Within r2SCAN+U, CoAl₃O₆ (R3) (calculated at 600 K) is found to have a frequency below which heat is carried (50%) of 150 cm-1 and a frequency below which heat is carried (90%) of 362 cm-1.

Within r²SCAN, Ti₈C₅ (R-3m) (calculated at 600 K) is found to have a frequency below which heat is carried (50%) of 134 cm-1 and a frequency below which heat is carried (90%) of 211 cm-1.

Within r2SCAN+rVV10, PbHfS3 (Pnma) (at 300 K) is found to have a frequency below which heat is carried (50%) of 30 cm-1 and a frequency below which heat is carried (90%) of 122 cm-1.

Within r²SCAN, carlfriesite (CaTe₃O₈) (calculated at 300 K) is found to have a frequency below which heat is carried (50%) of 53 cm-1 and a frequency below which heat is carried (90%) of 184 cm-1.

Within r²SCAN, Sr2Bi2O5 (Pnma) (at 600 K) is found to have a frequency below which heat is carried (50%) of 36 cm-1 and a frequency below which heat is carried (90%) of 118 cm-1.

SnTeSe₄ (C2/m) (calculated at 300 K) was studied in r2SCAN+rVV10, where its frequency below which heat is carried (50%) equals 36 cm-1 and its frequency below which heat is carried (90%) equals 99 cm-1.

RbSm₃F₁₀ (Fm-3m) (calculated at 300 K) was studied in r²SCAN, where its frequency below which heat is carried (50%) equals 45 cm-1 and its frequency below which heat is carried (90%) equals 118 cm-1.

Within r2SCAN+rVV10, HfSeS (P3m1) (at 300 K) is found to have a frequency below which heat is carried (50%) of 42 cm-1 and a frequency below which heat is carried (90%) of 104 cm-1.